Simulation summary

MnV5O12 (P2/c); r2SCAN+U; energy of the lowest non-ferromagnetic order relative to the ferromagnetic state: 8 meV per magnetic atom
ordered Sn0.125Ge0.25Si0.625 (R-3m, No. 166), temperature: 300; HSE; fractional four-phonon scattering rate Γ4/Γ_tot of heat-carrying phonons at 300 K from the HSE06 Boltzmann transport equation (BTE): 9.5 %; κ-weighted median phonon MFP (HSE06, BTE, 300 K): 122.1 nm
ordered ZnSnSb1.5P0.5 (C2, No. 5); Boltzmann equation in r2SCAN+rVV10; proportion of κL due to wave-like phonon tunnelling at 300 K (Boltzmann equation, r2SCAN): 0.58 %; ratio of maximum to minimum directional lattice thermal conductivity at 300 K from the Boltzmann transport equation with the r2SCAN functional: 1.08; lattice thermal conductivity along the least conductive direction at 300 K (BTE, r2SCAN): 10.17 W m⁻¹ K⁻¹; mean fractional phonon linewidth at T = 300 K from r²SCAN Boltzmann transport calculations: 0.79 %; average lattice thermal conductivity at 300 K (r2SCAN+rVV10): 10.54 W m⁻¹ K⁻¹
ordered NaSnBr1.5Cl1.5 (R3, No. 146); r2SCAN+rVV10; max. k_t²: 41.3 %; maximum longitudinal piezoelectric stress coefficient: 1.12 C/m²; max. clamped-film piezoelectric constant e31,f: 0.74 C/m²; largest g33 over all crystal orientations: 518.2 mV m/N; max. harvester FoM e31,f²/ε: 3.2 GPa; dh: 76.1 pC/N
Pd2HfS4 (I41/a, No. 88); r²SCAN; K0: 121 GPa
YMoO3 (Pnma, No. 62), temperature: 300; Boltzmann equation in r2SCAN+U (remark: without scattering by spins); isotropically averaged lattice contribution to the thermal conductivity at 300 K (DFT+U, r2SCAN functional): 2.07 W m⁻¹ K⁻¹; lattice thermal conductivity along the least conductive direction at 300 K (BTE, r2SCAN+U): 1.73 W m⁻¹ K⁻¹; κL,max/κL,min at 300 K from the r²SCAN+U phonon BTE: 1.35
Tl2SnTeS2 (Cmcm, No. 63), (041) facet; r2SCAN+rVV10; E_surf: 0.28 J/m²
Tb2Au2Sn (P4/mbm, No. 127); r²SCAN; K0: 92 GPa